Simulation summary

Compound & Space group & Case & Theory & Remark & Result \\
\hline
Sr₂Cu₃InO₇ & Pmmm & - & DFT-PBE & - & volume 12.7 Å³ per atom \\
GaInAl₂N₄ & P4/mmm & at 2 GPa & HSE06@PBE & - & calculated smallest direct gap 3.617 eV \\
omega-Ta & P6/mmm & - & DFT-PBE & - & density of states within about 0.2 eV of the Fermi level 1.024 states/eV per atom; mean Fermi velocity 4.530 10⁵ m/s \\
zincblende HfC & - & +2.4% uniaxial strain along [111], other dimensions held & PBE0@PBE & doubtful: the step to a band edge, which was taken from another method's bands, may not hold here & calculated smallest direct gap 1.568 eV \\
GeSb₂STe₃ & - & sheet & DFT (LDA) & - & formation energy -0.13 eV per atom \\
Pb3Si4C3Ge4 & R3m & on the lattice of Sn3Si4C3Ge4 & rVV10 & - & density of states within about 0.4 eV of the Fermi level 0.309 states/eV per atom \\
Al₂InGaO₆ & P-3m1 & - & DFT (LDA) & - & density 5.549 g/cm³; mean distance to the nearest neighbour 1.900 Å; lattice constant a 3.139 Å; lattice constant c 11.73 Å; mean distance from the Al site to its 5 nearest neighbours 1.844 Å \\
ordered AlSe₀.₇₅S₀.₂₅ & P3m1 & on the lattice of Ga4Se3S & PBEsol+D3 & - & calculated smallest direct gap 1.800 eV \\
Al3As2Sb & P3m1 & +1.5% biaxial strain in the (10-10) plane & PBEsol+D3(BJ) & - & mean electron effective mass 0.09 electron masses \\
In₄AlP₂As₃ & C2 & - & HSE06+D3(BJ) & - & calculated band gap 1.27 eV \\
BaSrTi₂O₆ & R3m & - & DFT-PBEsol & - & volume 12.3 Å³ per atom \\
TaWCo6 & P4/mmm & -1.2% biaxial strain in the (001) plane & EAM (force field) & - & volume 12.3 Å³ per atom \\
ordered Hf₀.₁₂₅Ti₀.₈₇₅Si & Cm & -1.6% uniaxial strain along [010] & DFT-PBE & - & density of states within about 0.4 eV of the Fermi level 0.407 states/eV per atom \\
BaCeNCl₃ & Ima2 & - & DFT-PBE & - & longest distance from N to its first shell of neighbours 2.119 Å \\
TiCu₃O₄ & P2/m & - & LAK & - & largest spin moment on one atom 0.652 μB \\
half-Heusler TiPtSn & - & - & hybrid DFT (HSE06) & - & calculated band gap 1.38 eV \\
Hf₂ZrSiO₈ & R3m & on the lattice of Hf2ZrTiO8 & DFT-PBEsol & - & mean distance to the nearest neighbour 2.065 Å; mean distance from the Si site to its 8 nearest neighbours 2.033 Å \\
MnRhCuSn & F-43m & at 15 GPa & DFT-PBE & - & net magnetic moment 0.88 μB per atom \\
NbTa₂ & P-3m1 & - & MACE-MPA-0 (machine-learned potential) & - & lowest optical phonon at the zone centre (negative if imaginary) -47.63 cm⁻¹ \\
CuAu-I ordered In₀.₅Ga₀.₅As & P-4m2 & - & DFT-PBEsol & doubtful & bulk modulus 66 GPa \\
Cd2ZnS3 & C2 & +2% biaxial strain in the (001) plane & DFT-PBE & - & calculated smallest direct gap 1.225 eV \\
MgSn2O5 & Cmcm & - & DFT-PBEsol & - & volume 13.5 Å³ per atom \\
cubic ReO₃ & Pm-3m & - & TPSS & - & mean Fermi velocity 8.492 10⁵ m/s \\
MoTi₃NbN₅ & I4mm & on the lattice of HfTi3NbN5 & rev-vdW-DF2 & - & density of states within about 0.2 eV of the Fermi level 0.512 states/eV per atom \\